Computed values

compound  symmetry  case  functional  remark  result
ScZr4In  Cmmm  (010) surface, 21.2 Å film  r2SCAN+SOC  -  density of states N(E) averaged over approximately E_F ± 0.2 eV 1.329 states/eV per atom
HfSbS4  C2/m  sheet, 1 layer  rev-vdW-DF2  -  density of states N(E) averaged over approximately E_F ± 0.2 eV 0.321 states/eV per atom
hexagonal zirconium monoxide  -  -  r²SCAN  -  density of states N(E) averaged over approximately E_F ± 0.2 eV 0.029 states/eV per atom
tetragonal Ca-Zr-Pd compound Ca₃ZrPd₄ (110) surface  P4/mmm  7.2 Å thin film  HSE  doubtful  density of states N(E) averaged over approximately E_F ± 0.2 eV 0.413 states/eV per atom
tetragonal barium ruthenium iridium germanide (BaRuIrGe₂)  I4̄m2  -  TASK  -  density of states N(E) averaged over approximately E_F ± 0.2 eV 0.369 states/eV per atom
tetragonal V-Co-Ga compound VCo₃Ga₂ (110) surface  P4/mmm  3.8 Å thin film  GGA-PBEsol  -  density of states N(E) averaged over approximately E_F ± 0.2 eV 1.224 states/eV per atom; electron spin polarization in an energy window around E_F -31.86 %; maximum spin magnetic moment on a single atom 1.277 Bohr magnetons
tetragonal Sr-Ca compound Sr₈Ca  I4/mmm  -  GGA-PBEsol  -  density of states N(E) averaged over approximately E_F ± 0.2 eV 1.232 states/eV per atom; G_H 6.47 GPa; polycrystalline Young's modulus (Hill) 16.63 GPa; elastic stiffness c11 25.85 GPa; elastic stiffness c12 1.55 GPa; elastic stiffness c13 11.12 GPa
MgHf2Ir3  P4/mmm  -  mBEEF  doubtful  density of states N(E) averaged over approximately E_F ± 0.2 eV 0.420 states/eV per atom